When SiI3CH3* dissociation to SiI2CH3* + I* at the (110) surface of molybdenum is calculated with optB88-vdW//rev-vdW-DF2 (remark: the same calculation in rev-vdW-DF2 missed its lab check; it probably has a faster way to split; no saddle, as the path falls straight to the products; a reactant or product has no intact minimum; further bonds break past the saddle), the highest energy on the proposed pathway, relative to the vapour-phase reactant is -1.26 eV.
When SiH2Cl2* dissociation to SiH2Cl* + Cl* at the (0001) surface of ruthenium is calculated with RPBE//rev-vdW-DF2 (remark: it probably has a faster way to split; no saddle was found on the path; a reactant or product has no intact minimum), the highest energy on the proposed pathway, relative to the vapour-phase reactant is 0.40 eV.
We ran r²SCAN+rVV10//rev-vdW-DF2 on the reaction Al(CH3CH(CH2)CH3)3* → Al(CH3CH(CH2)CH3)2* + CH3CH(CH2)CH3* on Al-terminated θ-CuAl2(001) precovered with 1.6 CH3CH(CH2)CH3 per nm² (in-plane cell area 1.83 nm²) (remark: the same calculation in rev-vdW-DF2 missed its lab check on clean surfaces' barriers; counts from the reactant's rearranged layer; the top may be too high, as its layer is in a higher form than the reactant's; no saddle, as the path falls straight to the products) and found that its highest energy on the proposed pathway, relative to the vapour-phase reactant is -1.42 eV.
We ran RPBE//rev-vdW-DF2 on dissociation of adsorbed SiHBr3 into SiBr3* and H* on Si-terminated NbSi2(10-12) (remark: no saddle was found on the path) and found that its highest energy on the proposed pathway, relative to the vapour-phase reactant is 0.35 eV.
When Al(CH3)Cl2* dissociation into AlCl2* and CH3* on Ni(111) is calculated with RPBE//rev-vdW-DF2 (remark: no saddle, as the path falls straight to the products), the highest energy on the proposed pathway, relative to the vapour-phase reactant is -0.25 eV.
When the reaction Ni(CO)4* → Ni(CO)3* + CO* on Al/Ni-terminated NiAl(110) precovered with 2.1 C2H5 per nm² (0.94 nm² cell) is calculated with RPBE//rev-vdW-DF2 (remark: no saddle was found on the path; the top lies below the separated reactants or products), the highest energy on the proposed pathway, relative to the vapour-phase reactant is 0.08 eV.
When the reaction AlCpI2* → AlCpI* + I* on Al/Co-terminated CoAl(110) is calculated with rev-vdW-DF2 (remark: this method missed its lab check; close to its periodic image, so may depend on the cell's size; the barrier may be far too high, as the path may not begin at the reactant's lowest pose; no saddle was found on the path), the highest energy on the proposed pathway, relative to the vapour-phase reactant is -3.73 eV.
We ran RPBE//rev-vdW-DF2 on the reaction Zn(Me-amd)(C2H5)* → Zn(C2H5)* + Me-amd* on Cu(111) (Me-amd: N,N'-dimethylacetamidinate) (remark: no saddle, as the path falls straight to the products; a reactant or product has no intact minimum) and found that its highest energy on the proposed pathway, relative to the vapour-phase reactant is -0.04 eV.
When the reaction RuO2* → RuO* + O* on Al-terminated RuAl(100) precovered with 20.5 O per nm² (in-plane cell area 1.07 nm²) is calculated with optB88-vdW//rev-vdW-DF2 (remark: the same calculation in rev-vdW-DF2 missed its lab check on clean surfaces' barriers; the layer has a lower arrangement that the search missed; the surface itself rearranges; the layer rearranges into a higher form than its reference, and a lower one may exist; may include a further rebuilding of the surface; no saddle, and the path may rise further), the highest energy on the proposed pathway, relative to the vapour-phase reactant is 0.21 eV.
When scission of surface-bound I2 to 2 surface-bound I atoms on the Al/Ir termination of IrAl(110) is calculated with optB88-vdW//rev-vdW-DF2 (remark: the same calculation in rev-vdW-DF2 missed its lab check; no saddle, as the path falls straight to the products; a reactant or product has no intact minimum), the highest energy on the proposed pathway, relative to the vapour-phase reactant is -1.16 eV.
We ran RPBE//rev-vdW-DF2 on the reaction TaCp(CO)4* → TaCp(CO)3* + CO* on Si-terminated TaSi2(10-12) (remark: no saddle, and the path may rise further) and found that its highest energy on the proposed pathway, relative to the vapour-phase reactant is 1.46 eV.
When Zn(C2H5)F* dissociation into ZnF* and C2H5* on W(110) is calculated with optB88-vdW//rev-vdW-DF2 (remark: the same calculation in rev-vdW-DF2 missed its lab check; no saddle, as the path falls straight to the products; further bonds break past the saddle), the highest energy on the proposed pathway, relative to the vapour-phase reactant is -2.11 eV.
When the reaction Al(acac)(CH3)2* → Al(acac)(CH3)* + CH3* on Co(0001) (acac: acetylacetonate) is calculated with RPBE//rev-vdW-DF2 (remark: no saddle, as the path falls straight to the products), the highest energy on the proposed pathway, relative to the vapour-phase reactant is 1.44 eV.
We ran RPBE//rev-vdW-DF2 on AlHF2* dissociation to AlF2* + H* at the (111) surface of iridium (remark: no saddle was found on the path) and found that its highest energy on the proposed pathway, relative to the vapour-phase reactant is -1.75 eV.